Si vacancy near the interface of SiO2 on 4H-SiC(11-20), 2.3 Å deep in the 4H-SiC, measured from interface 1 by r²SCAN (remark: one site in one model; the defect moves or rebonds away from this site; the same calculation in HSE06 missed its lab check) -> (+2/+1) charge transition level above the VBM of 4H-SiC 0.74 eV, (-1/-2) charge transition level above the VBM of 4H-SiC 2.23 eV